First-principles data

| crystal | symmetry | theory | remark | energy of mixing ΔE_mix (reference states: Bi₂In₂Sb₂Se₉ and Bi₂In₂Ga₂Se₉, both in space group C2/m) [meV atom⁻¹] |
|---|---|---|---|---|
| Bi₂In₂GaSbSe₉ | Cm | rev-vdW-DF2 | doubtful: the cell and its end members may not have kept one structure | 0.042 |